Calculated properties

- MgCdS$_{2}$ (R3m), +2% isotropic strain within the (0001) plane: PBEsol strain perpendicular to the (0001) plane -1.758 %
- B$_{2}$AlP$_{2}$As (P3m1): PET-MAD-S 1.6 (machine-learned potential) (remark: without LO-TO splitting) maximum zone-center phonon frequency (no LO-TO splitting) 748 cm⁻¹
- Zr$_{2}$S$_{2}$SeTe, freestanding sheet: PBE ⟨d$_{NN}$⟩ 2.649 Å, geometric thickness (center to center of the outermost atoms) 3.497 Å, length of lattice vector a 3.684 Å, lattice parameter b 6.396 Å, avg. NN distance at the Zr site (6 neighbors) 2.712 Å
- Li$_{3}$WCl$_{6}$ (Fm-3m): PET-MAD-S 1.6 (machine-learned potential) (remark: without LO-TO splitting) maximum zone-center phonon frequency (no LO-TO splitting) 359 cm⁻¹
- MnOBr, sheet: HSE06 calculated bandgap 0.00 eV
- Nb3V3Sn2 (R32): WC softest optical mode frequency at q = 0 (negative if unstable) 92.74 cm⁻¹
- RbYCdN$_{2}$ (P222): PBE0@PBE calculated direct band gap 1.869 eV
- Ga$_{2}$PAs (Pmn2$_{1}$), +1% isotropic strain within the (001) plane: MACE-MPA-0 (machine-learned potential) atomic volume 22.4 A^3/atom
- K$_{2}$InBO$_{4}$ (F-43m): r2SCAN average electron effective mass 0.41 m0
- Ba$_{3}$VO$_{5}$ (I4/mcm): PBE+U E$_{form}$ -2.93 eV/atom
- GaAlSb$_{2}$ (P-4m2): PBEsol calculated bandgap 0.40 eV
- LaGa$_{6}$ (Pm-3m): WC softest optical mode frequency at q = 0 (negative if unstable) -69.62 cm⁻¹